Simulation summary

* C11H20As2O3 (P1): rVV10 (remark: doubtful: the result may have an error that comes from the set-up or the analysis) mean radius of the first coordination shell around the arsenic site 1.926 Å
* titanium nickel platinum arsenide (Ti$_{3}$Ni$_{3}$PtAs$_{4}$) (Cm, No. 8): r²SCAN mean radius of the first coordination shell around the arsenic site 2.619 Å
* CeAs5 (P21/m): PBEsol mean radius of the first coordination shell around the arsenic site 2.488 Å
* Ba$_{2}$BiAsO$_{2}$Te$_{3}$ (Cm, No. 8): r²SCAN mean radius of the first coordination shell around the arsenic site 1.758 Å
* C$_{10}$H$_{8}$As$_{3}$O$_{6}$V (C2, No. 5): r²SCAN+D3(BJ) mean radius of the first coordination shell around the arsenic site 1.621 Å
* C6Cl2As2S4 (P21/c): r²SCAN+D3(BJ) mean radius of the first coordination shell around the arsenic site 1.907 Å
* Ir$_{2}$As$_{3}$N (P2$_{1}$, No. 4): r²SCAN (remark: doubtful: the result may have an error that comes from the set-up or the analysis) mean radius of the first coordination shell around the arsenic site 2.329 Å
* As$_{3}$SbSTe$_{5}$ (R3m, No. 160): r²SCAN+D3(BJ) (remark: doubtful: the result may have an error that comes from the set-up or the analysis) mean radius of the first coordination shell around the arsenic site 2.851 Å
* FePtAs6 (C2/m): r²SCAN mean radius of the first coordination shell around the arsenic site 2.468 Å
* As7PS12 (Pm): HSE06+D3 mean radius of the first coordination shell around the arsenic site 2.482 Å